Ge(100)-(2×1), with one SH and one H on each dimer, and every SH on the same side of the row, etch step (*Ge)2(*GeH)Ge(SH) + H2O(g) + H2O(g) → (*Ge)2(*GeH)Ge(OH) + H2O(g) + H2S(g) (H2O replacing SH, with a second H2O as the proton's relay), at a site where one Ge atom starts bonded to S at 2.26, Ge at 2.45, Ge at 2.46, Ge at 2.50 Å, 1.28 nm² cell by ωB97M-V//r2SCAN+rVV10 with a CCSD(T) cluster correction (remark: not checked against measurements) → coadsorption energy of the two molecules before reaction (negative = bound) -0.98 eV, reaction energy ΔE = E(separated products) − E(separated reactants) 0.49 eV, ΔE<sub>rxn</sub> (separated reactants → adsorbed products, before desorption) 0.35 eV, E<sub>des</sub> of both gaseous products 0.14 eV
α-cristobalite SiO<sub>2</sub>(101) surface with 4.9 single silanol groups/nm², reaction O-Si(SiCl3)Cl2* + H2O + NH3 → O-Si(SiCl3)Cl(OH)* + NH3·HCl (co-reactant's ligand exchange; following O-H* + Si2Cl6 → O-Si(SiCl3)Cl2* + HCl; the grafted Si is bonded to one O of the surface; SiCl3 = trichlorosilyl), 1.63 nm² cell by RPBE//r2SCAN+rVV10 (remark: not checked against measurements) → coadsorption energy of the two molecules before reaction (negative when bound) -0.68 eV, energy of the adsorbed products relative to the separated reactants, prior to desorption -1.15 eV
amorphous Si3N4 with 4.3 NH2 and 4.3 NH per nm², etch step (*N)2(*NH)Si(NH2) + HF(g) + HF(g) → (*N)(*NH)SiF(NH2) + *NH + HF(g) (HF breaking the Si-N back bond (to *N), with a second HF as the proton's relay), at the Si that starts bonded to N at 1.71, N at 1.71, N at 1.81 and N at 1.85 Å, whose 1.81 Å bond breaks, 1.16 nm² cell by HSE06-D3(BJ)//r2SCAN+rVV10 (remark: not checked against measurements; a proton is already shared or passed in the adsorbed state; one patch of a glass that a learned potential made; one site of one small amorphous model; the surface is metastable, as it has a lower form) → coadsorption energy E<sub>coads</sub> of both reactant molecules (negative = bound) -1.78 eV
(10-10) surface of AlN with one OH bonded to each outermost aluminum atom and one H to each outermost nitrogen atom, etch step *Al + *OH + HF(g) + H2O(g) → *Al-F + H2O(g) + H2O(g) (HF turning OH into H2O, with H2O as the proton's relay), 0.93 nm² cell by RPBE//r2SCAN+rVV10 (remark: not checked against measurements; the surface is metastable, as it has a lower form) → coadsorption energy E<sub>coads</sub> of both reactant molecules (negative = bound) -0.51 eV, reaction energy ΔE<sub>r</sub> (free reactants → free products) -0.51 eV, ΔE on going from isolated reactants to isolated products at the preferred site among those tested -0.51 eV, ΔE (separated reactants → adsorbed products) -0.46 eV, energy required to desorb both gaseous products -0.05 eV
bixbyite-phase In<sub>2</sub>O<sub>3</sub>(111) after hydroxylation, with 3.4 μ-OH per nm², etch step *In + *OH + HF(g) + HF(g) → *In-F + HF(g) + H2O(g) (HF turning OH into H2O, with a second HF as the proton's relay), 1.78 nm² cell by r2SCAN+rVV10 (remark: not checked against measurements) → coadsorption energy E<sub>coads</sub> of both reactant molecules (negative = bound) -1.15 eV, reaction energy ΔE<sub>r</sub> (free reactants → free products) -0.41 eV, ΔE (separated reactants → adsorbed products) -2.44 eV
OH-terminated Si(111) (one OH per top-layer Si), etch step (*Si)3Si(OH) + H2O(g) + H2O(g) → (*Si)2Si(OH)2 + *SiH + H2O(g) (H2O breaking the Si-Si back bond, with a second H2O as the proton's relay), 1.15 nm² cell by r2SCAN+rVV10 (remark: not checked against measurements) → coadsorption energy E<sub>coads</sub> of both reactant molecules (negative = bound) -1.76 eV, reaction energy ΔE<sub>r</sub> (free reactants → free products) -0.36 eV, ΔE on going from isolated reactants to isolated products at the preferred site among those tested -0.53 eV, ΔE (separated reactants → adsorbed products) -1.17 eV
amorphous Al2O3 with 7.2 F per nm², etch step *AlF2 + *O + HF(g) + HF(g) → *AlF2-F + *O-H + HF(g) (HF splitting its H-F bond over AlF2 and O, with a second HF as the proton's relay), at a site with one Al that starts bonded to F at 1.65, F at 1.72, O at 1.79 and O at 1.82 Å, 1.11 nm² cell by rev-vdW-DF2//r2SCAN+rVV10 (remark: not checked against measurements; one patch of a glass that a learned potential made; one site of one small amorphous model; the surface is metastable, as it has a lower form) → coadsorption energy E<sub>coads</sub> of both reactant molecules (negative = bound) -1.79 eV, reaction energy ΔE<sub>r</sub> (free reactants → free products) -0.37 eV, ΔE (separated reactants → adsorbed products) -1.09 eV
diamond(100)-(2×1) with each dimer atom capped by one H, etch step (*C)2(*CH)CH + HF(g) + HF(g) → (*C)2(*CH)CF + HF(g) + H2(g) (HF replacing H, with a second HF as the proton's relay), 1.01 nm² cell by RPBE//r2SCAN+rVV10 (remark: not checked against measurements) → coadsorption energy E<sub>coads</sub> of both reactant molecules (negative = bound) -0.13 eV, reaction energy ΔE<sub>r</sub> (free reactants → free products) 0.82 eV, ΔE (separated reactants → adsorbed products) 0.70 eV, energy required to desorb both gaseous products 0.12 eV